formula & symmetry & system & method & remark & result \\
\hline
SnGeO4 & - & sheet, +1.6% uniaxial strain along a shortest lattice vector & PBE & - & strain energy E$_{s}$ 2.326 meV/atom; uniaxial membrane stress (negative in compression) 1.830 N/m \\
Zn$_{6}$S$_{5}$Se & P3m1 & biaxial ε$_{∥}$ = -1%, (0001) plane & PBE & - & direction-averaged hole mass m$_{h}$ (harmonic mean) 0.417 m_0 \\
Ga$_{2}$Al$_{2}$GeO$_{8}$ & C2/m & - & MACE-MPA-0+D3(BJ) (machine-learned potential) & without LO-TO splitting & highest-frequency Γ mode without LO–TO splitting 830 cm-1 \\
KBiZr$_{2}$O$_{6}$ & P4/mmm & - & PBE & - & theoretical energy gap 1.97 eV \\
C40 tungsten disilicide & - & - & r2SCAN & - & elastic stiffness coefficient c$_{44}$ 155.8 GPa \\
InAl$_{2}$AsSb$_{2}$ & P3m1 & - & MS2 & - & theoretical direct band gap 0.235 eV \\
Ta$_{4}$MnS$_{8}$ & P6$_{3}$/mmc & biaxial ε$_{∥}$ = -1.2%, (0001) plane & PBE & - & total magnetic moment per atom 0.30 μB per atom \\
Sc$_{3}$InAl$_{2}$N$_{6}$ & C2 & - & LDA & - & theoretical direct band gap 1.647 eV \\
MgCd$_{3}$Zn$_{2}$S$_{6}$ & P3m1 & - & PBE & - & theoretical energy gap 1.45 eV \\
rhombohedral Ba$_{2}$BiTaO$_{6}$ & - & biaxial ε$_{∥}$ = -1%, (0001) plane & PBEsol & - & lattice parameter along the a axis 6.027 Å; c-axis lattice parameter 14.81 Å; volumetric mass density 8.133 g cm⁻³; nearest-neighbor distance averaged over all atoms 2.165 Å; d$_{min}$(Ba–first shell) 2.694 Å; largest Ba–ligand distance in the first coordination shell 3.057 Å \\
RuIr2NbO8 & Cmm2 & +0.5% biaxial strain in the (001) plane & SevenNet-l3i5 (machine-learned potential) & - & strain energy E$_{s}$ 0.420 meV/atom; avg. in-plane stress (+ = tension) 1.175 GPa \\
Ge3SSeTe & P3m1 & - & PBEsol & without LO-TO splitting & highest-frequency Γ mode without LO–TO splitting 227 cm-1 \\